Calculations on the gas-phase dissociation RuCpH(CO)2 → RuCpH(CO) + CO with PBE0-D3(BJ)//ωB97X-D3(BJ) (remark: not checked against measurements) yield a BDE at 0 K of 2.62 eV.
With DFT-PBEsol, we obtain for magnesium-doped TiO2 anatase (1 Mg in place of titanium and 1 vacant oxygen site in 16 formula units) (stress-free Pm cell, most stable ordering found, in the frame of the ideal anatase cell with a ≤ b) (remark: the same calculation in PBEsol on the r2SCAN+rVV10 structure missed its lab check) a high-frequency dielectric constant along a of 6.40, a relative permittivity at optical frequencies for E ∥ b of 6.09 and an optical permittivity ε∞ along c of 5.87.
Calculations on the reaction 1/2 [NiCl2]2(g) + 3 SiH3N(CH3)2(g) → NiSi2(s) + 3 CH3NCH2(g) + SiCl2(g) + 6 H2(g) with optB88-vdW//rev-vdW-DF2 (remark: this method missed its lab check, putting depositions too far uphill) yield a reaction energy from total electronic energies of 2.30 eV, a ΔG_rxn (200 °C, each gas at 1 bar) of -2.14 eV, a ΔG_rxn (300 °C, each gas at 1 bar) of -2.91 eV and a ΔG_rxn (400 °C, each gas at 1 bar) of -3.69 eV.
With rev-vdW-DF2, we obtain for an ordered monolayer of the carboxylic acid C13H26O2 (R-COOH → RCOO* + ½ H2, R = dodecyl) on Ru(0001) (clean surface) (3.97 molecules/nm², 1 per cell) (remark: this kind of calculation missed its lab check) a d_SAM (top uncoated-surface atom to top adsorbate atom, excl. H) of 13.5 Å.
Calculations on EtOH adsorbed on fluorinated bixbyite In2O3(111), with 3.4 bridging F per nm² (molecular adsorption, coverage 0.56 nm⁻²) with r²SCAN+rVV10 yield a d_min(O_ads-In_surf) of 2.24 Å, a smallest H-acceptor separation among adsorbate-donated O-H···F hydrogen bonds of 1.58 Å, a largest-magnitude change in O-H bond length on adsorption (signed) of 0.034 Å and a largest-magnitude change in C-O bond length on adsorption (signed) of 0.025 Å.
With HISS, we obtain for a Si vacancy near the interface of Si4O5N2 on Si(001) (3.3 Å into the Si from interface 2, at a site bonded to 4 Si, Fermi level at the VBM of Si, against Si) (remark: one site in one model; includes a wider rearrangement of the stack; the carrier is trapped on other atoms nearby; not converged with the cell's size; not checked against measurements) a defect formation energy E_f for q = +1 of 2.71 eV.
Calculations on the gas-phase dissociative ionization e⁻ + PMe3 → PMe2 + CH3⁺ + 2 e⁻ with ωB97M-V//ωB97X-D3(BJ) (remark: not checked against measurements) yield a thermochemical threshold at 0 K of 12.89 eV.
Calculations on interstitial C in NiSi [Pnma] with PBEsol + defect scattering theory (remark: not checked against measurements) yield a Δρ0,avg/c in the dilute limit of 26.1 μΩ cm per at.%.
Calculations on an In atom (neighbours O at 2.11, 2.15, 2.26, 2.31 and 2.38 Å; nearest metal Zn at 2.92 Å; 5.19 Å from the defect) with the most spin in its sphere at an O vacancy holding one H (charge 0; as H on metal; the missing O was bonded to 2 In and 2 Zn; nearest metals In at 2.0 Å, Zn at 2.1 Å, In at 2.2 Å, Zn at 2.3 Å and Zn at 3.0 Å) in a-InZnO (In:Zn = 1:1) with LAK on r²SCAN geometries (remark: a learned potential made the glass; it may ionize in a larger cell; this form is never the stable one in HSE06) yield a Ns↑ − Ns↓ in the atom's PAW sphere of 0.066 electrons, an atomic p spin population (PAW sphere) of 0.065 electrons and a d-orbital spin population in the atom's PAW sphere of 0.010 electrons.
With harmonic transition-state theory on RPBE//rev-vdW-DF2, we obtain for the reaction Ta(N(CH3)2)5(NH)* → Ta(N(CH3)2)4(NH)* + N(CH3)2* on N-terminated ε-TaN(10-11) a log10 of the forward rate constant in s⁻¹ at 200 °C of 6.3, a log10 of the forward rate constant in s⁻¹ at 300 °C of 7.5, a log10 of the forward rate constant in s⁻¹ at 400 °C of 8.4 and a log10(k_rev/s⁻¹) at 300 °C, per site at unit coverages of -22.5.
With ωB97M-V//ωB97X-D3(BJ), we obtain for the reactant complex of the gas-phase oxidative addition Ir(acac) + NH3 → IrH(acac)(NH2) (singlet; acac: acetylacetonate) (remark: not checked against measurements) a 298 K enthalpy referenced to the isolated reactants of -169.5 kJ/mol.
Calculations on the gas-phase addition MoO2F2 + H2 → Mo(OH)2F2 with r²SCAN-D4//ωB97X-D3(BJ) (remark: not checked against measurements) yield a H(TS) − H(separated reactants) at 298 K on the singlet (S = 0) surface of 189.5 kJ/mol.
Calculations on an ordered monolayer of the carboxylic acid C12H22O2 (R-COOH → RCOO* + H*, R = undec-10-enyl, H* on a surface anion) on clean α-Al2O3(0001) surface (2.56 molecules/nm², 1 per cell) with optB88-vdW on rev-vdW-DF2 geometries (remark: this kind of calculation missed its lab check; such changes were mostly too negative) yield a ΔWF upon coating (vacuum-level offset, band bending not included) of -1.07 eV.
With r²SCAN+rVV10, we obtain for monoclinic (P21/c) HfO2 with Y on 12.5% of the cation sites and compensating vacancies on 3.12% of the O sites, with the dopants clustered on neighbouring sites (supercell of Hf28Y4O62, σij = 0 for all components) a crystal density of 9.388 g/cm³ and an effective polar phonon frequency of 338 cm⁻¹.
Calculations on W replacing Si in 4H-SiC [P6_3mc] (4H polytype, charge -1, spin 3/2, on the hexagonal site of Si, about C3v symmetry, nucleus: Si with 4 C at 1.85 to 1.90 Å, 3.05 Å from the atom with the most spin, mean of 3 alike) with hybrid DFT (HSE06) (remark: the isotropic part lacks core polarization) yield a ²⁹Si Fermi contact term of -23.6 MHz and a b(²⁹Si) (A∥ = a + 2b) of 0.68 MHz.
With r²SCAN+rVV10, we obtain for a Cl atom (in Cl3Hf; bonded to Hf; accepting an H bond from N; one of 3 alike) of the adsorbed product of the step N-H* + HfCl4 → N-HfCl3* + HCl on (10-10) surface of AlN with one NH2 group bound to each outermost aluminum atom and one hydrogen atom to each outermost nitrogen atom (surface coverage 1.08 nm⁻²) (remark: the product may have lower forms) a bonded Cl–Hf distance of 2.44 Å, a hydrogen-bond distance to the H of the donor N–H group of 2.56 Å and a height along the surface normal, measured from the adsorbate-free slab's topmost heavy atom of 1.6 Å.
With r²SCAN-D4/SMD//B3LYP-D4 with 12 explicit outer waters, we obtain for the aqueous half-reaction [Cu(SO4)(H2O)5] + e⁻ ⇌ [Cu(SO4)(H2O)2]⁻ + 3 H2O (ligand, in any protonation state: sulfate) (remark: the method's mean absolute error on like measurements is 0.30 V) a standard reduction potential vs. SHE of -0.07 V.
Calculations on wurtzite GaN with 4.17% Sb on the cation sublattice (unstressed, disorder represented by a single Ga46Sb2N48 quasirandom cell) with DFT (r2SCAN) (remark: the same calculation in r2SCAN+rVV10 missed its lab check) yield an ε∞ perpendicular to c of 5.77 and an ε∞ (E ∥ c) of 5.96.
Calculations on polar orthorhombic (Pca21) Hf0.5Zr0.5O2 with Ni on 9.38% of the cation sites and compensating vacancies on 4.69% of the O sites (stress-free, one quasi-random Zr15Hf14Ni3O61 cell, single domain, axis 1 the long one and 3 along the polarization as counted from fluorite) with hybrid DFT (HSE06) (remark: not checked against measurements) yield a stiffness matrix element C44 of 65 GPa, a stiffness matrix element C55 of 65 GPa and a stiffness matrix element C66 of 81 GPa.
With HSE06 on r²SCAN+rVV10 geometries, we obtain for the HfS2/Ga2S3 heterobilayer with polar α-In2Se3-type Ga2S3 (1×1 HfS2 on the tetrahedral side of a 1×1 polar layer strained to match, P toward HfS2) (remark: not checked against measurements) a valence band edge position EV relative to E_vac above the slab (at 0.31 of the path from Γ to M) of -5.935 eV, a projected weight of the highest-energy valence band state on layer 1 from the bottom of 100 %, a projected weight of the highest-energy valence band state on layer 2 from the bottom of 0.00 %, a M-valley conduction band edge Ec relative to the vacuum level on the upper side of -4.944 eV, a layer-resolved CBM weight (layer 1, numbered bottom to top) of 1 % and a layer-resolved CBM weight (layer 2, numbered bottom to top) of 99 %.
Calculations on a Pca2_1 Hf0.5Zr0.5O2 (100) slab in vacuum (6 cation layers) (polar direction c, Hf/Zr/Hf/Zr plane sequence, each surface loses 1 O per 26 Å² cell and gains 2 Cl per O lost) with one-shot HSE06 on r²SCAN+rVV10 orbitals and geometries (remark: this method missed its lab check; the k-mesh can miss a band edge) yield an ionization energy from the bulk VBM at the positive polar surface of 9.76 eV and an IP (bulk VBM, P⁻ surface) of 10.07 eV.
Calculations on Co at the Σ9 (114)[1-10] symmetric tilt boundary in face-centred cubic Cu (replacing Cu, 3.69 solute atoms per nm²) with PBEsol + Landauer transport (remark: the same calculation in r2SCAN missed its lab check on pure metals' clean boundaries; a lower structure may exist; the solute hardly binds there; the solute's site lies off the boundary plane; the functionals differ widely on the added resistance; what a magnetic solute adds depends strongly on the functional; may not be converged) yield an increase in resistance-area product over the clean boundary of 0.187 fΩ m², a RA product of 0.305 fΩ m², an average reflection probability R of 25.7 % and a Landauer conductance per unit cross-sectional area of 0.8439 ×10¹⁵ S/m².
Calculations on an O atom (bonded to 3 In; 3.80 Å from the defect) at an O vacancy (charge 0; the missing O was bonded to 3 In; nearest metals In at 2.0 Å, Zn at 2.2 Å, In at 2.4 Å, In at 2.5 Å and In at 2.9 Å) in amorphous In-Ga-Zn oxide (In:Ga:Zn = 5:1:3) with HSE06 on r²SCAN geometries (remark: such values missed their lab check; a learned potential made the glass; the structure isn't a minimum in HSE06; it may ionize in a larger cell) yield a ¹⁷O quadrupolar coupling constant C_Q of 6.93 MHz.
Calculations on the reaction AlHCl2* → AlCl2* + H* on Ir(111) with harmonic transition-state theory on RPBE//rev-vdW-DF2 (remark: a bond is so stretched that an adsorbate may be little more than its pieces) yield a log10 of the forward rate constant in s⁻¹ at 200 °C of 11.8, a log10 of the forward rate constant in s⁻¹ at 300 °C of 12.1 and a log10 of the forward rate constant in s⁻¹ at 400 °C of 12.3.
Calculations on aqueous Ge-Te scission with OH⁻ as the etching species (GeH2(OH)-TeGeH3 cluster for GeTe) (plus 3 explicit H2O, etchant conc. 1 M, proceeding associatively on a path other than the lowest found) with ωB97M-V/C-PCM//B3LYP-D4 (remark: this method missed its lab check) yield an effective activation Gibbs energy at 25 °C (maximum rise above the lowest preceding minimum, reactants included) of 35.9 kJ/mol.
With rev-vdW-DF2, we obtain for solid Ga(C7H13N2)(Me)2 (C7H13N2 has SMILES CN=C(C)C=C(C)[N-]C) (molecular crystal, space group Pmmn, 2 formula units per primitive cell, hypothetical packing copied from the Al analogue) (remark: this method missed its lab check on differences between like compounds; melting and decomposition are ignored; this method overstates metal-organics' vapor pressures, on average over tenfold; this functional's sublimation energies depend on the pseudopotentials) a decadic logarithm of the saturation pressure p_sat in Pa at 25 °C of -0.8, a decadic logarithm of the saturation pressure p_sat in Pa at 75 °C of 1.6, a decadic logarithm of the saturation pressure p_sat in Pa at 125 °C of 3.4 and a sublimation temperature T_sub at a vapour pressure of 1 mmHg of 360 K.
Calculations on a surface Hf atom (bonded to 6 O, and to O of the adsorbate; 1.9 Å below the adsorbate-free surface's top heavy atom) beside the adsorbed product of the step O-Hf(NEt2)3* + H2O → O-Hf(NEt2)2(OH)* + HNEt2 (earlier: Hf(NEt2)4 binds at O-H and loses NEt2 as HNEt2) on (-111)-oriented monoclinic HfO2 after surface hydroxylation (2.3 × 10¹⁴ terminal and 2.3 × 10¹⁴ bridging OH groups/cm²) (surface coverage 0.76 nm⁻²) with HSE06 ΔSCF on r²SCAN+rVV10 geometries (remark: its lab check passed, but had no case like this; the product may have lower forms; less sure for a transition metal in a compound) yield a Hf 4f7/2 BE shift from the substrate signal of 0.01 eV.
Calculations on 2H-WSe2 (P63/mmc) with P on 1.56% of the Se sites (5.0×10²⁰ cm⁻³) (bulk layered crystal, periodic array of neutral dopants, at the undoped r2SCAN+rVV10 lattice, no spin-orbit coupling) with LAK on r²SCAN+rVV10 geometries (remark: the same calculation in HSE06 missed its lab check; the sampled k-points may miss some valleys) yield a hole optical mass in the jellium-doped pure host at equal carrier density of 0.838 mₑ and an unscreened ħω_p (undoped host, same hole concentration in jellium) of 0.910 eV.
Calculations on Al on Ti's site in amorphous Ti47N33O20 (mean over sites) with PBEsol on r²SCAN geometries (remark: not checked against measurements; a learned potential made the glass) yield an E_sub (vs. bulk Al and bulk Ti) of 1.86 eV.
With rev-vdW-DF2, we obtain for the reaction step c-C5H5* → CHCHCHCHCH* over Co(0001) (remark: not checked against measurements) a reaction energy with each species adsorbed separately of 0.26 eV.
With HSE06-D3(BJ)//r²SCAN+rVV10, we obtain for the reaction Al(CH3)2* + F* → Al vacancy + AlF(CH3)2(g) at a top Al atom (originally bonded to 5 F) on α-AlF3(11-20) (1.39 nm² cell) (remark: not checked against measurements; a state may be metastable) an etch product desorption energy of 2.42 eV.
Calculations on gaseous SnMe3(CH2SiMe3)⁺ (doublet, cation of: trimethyl(trimethylsilylmethyl)tin) with ωB97X-D3(BJ) yield a smallest tin–carbon internuclear separation (central atom to ligand) of 2.108 Å, a maximum Sn–C distance (central atom to ligand) of 2.342 Å, a smallest angle between two Sn–C bonds at the same Sn atom of 89 degrees and a widest C–Sn–C angle of 118 degrees.